Calculated properties

We ran TASK on N on Si's site near the interface of SiO2 on the polar faces of 4H-SiC (0.6 Å into the 4H-SiC from interface 2, the C face, (000-1), of 4H-SiC against SiO2, at a site bonded to 4 C) (remark: one site in one model; includes a wider rearrangement of the stack; the same calculation in HSE06 missed its lab check) and found that its ε(+1/0) − E_VBM, 4H-SiC is 1.68 eV and its ε(0/-1) − E_VBM, 4H-SiC is 2.15 eV.